Computed values

r2SCAN+rVV10 shifted to the HSE06 gap run on monoclinic BaSe₂F₁₀ (space group No. 15) finished: onset of direct absorption at 1 per μm = 6.55 eV, calculated onset above band gap = 0.12 eV, onset of direct absorption at 10 per μm = 6.69 eV, direct absorption at 589 nm = 0.00 per μm, efficiency of an ideal solar cell 0.5 μm thick by direct absorption = 0.0 %